Crystal & Symmetry & Case & Method & Result \\
\hline
CsLaO$_{2}$ & R3m, #160 & - & HSE & calculated energy gap 4.39 eV \\
Ni$_{2}$Al & P-62m, #189 & - & HISS & density of states N(E) averaged over approximately E$_{F}$ ± 0.2 eV 0.359 states/eV per atom \\
CsKCd$_{2}$OSe$_{2}$ & Cm, #8 & - & GGA-PBEsol & ε$_{s}$ 12.0 \\
IrAgCu$_{2}$ & P2/m, #10 & - & GGA-PBEsol & VRH Poisson's ratio 0.351; polycrystalline longitudinal elastic wave velocity v$_{l}$ 4.660 km/s; transverse acoustic velocity v$_{T}$ in polycrystalline form 2.234 km/s; Debye temperature from elastic constants 314.2 K \\
SrCd$_{2}$O$_{3}$ & P-3m1, #164 & - & r²SCAN & heat of formation -1.83 eV/atom \\
BaAs & P-6m2, #187 & - & GGA-PBEsol & elastic modulus C$_{33}$ 52.88 GPa; elastic modulus C$_{44}$ 17.03 GPa; VRH Poisson's ratio 0.299; polycrystalline longitudinal elastic wave velocity v$_{l}$ 3.381 km/s; transverse acoustic velocity v$_{T}$ in polycrystalline form 1.811 km/s; Debye temperature from elastic constants 184.4 K \\
A15 V$_{3}$Au & Pm-3n, #223 & on the lattice of V3Ga & GGA-PBEsol & softest optical mode frequency at q = 0 (negative if unstable) 91.74 cm⁻¹ \\
Na$_{2}$PdH$_{4}$ & I4/mmm, #139 & - & HSE & lattice constant a 5.316 angstrom; c-axis lattice parameter 6.539 angstrom; calculated density 2.811 g/cc; avg. NN distance r$_{NN}$ 1.887 angstrom \\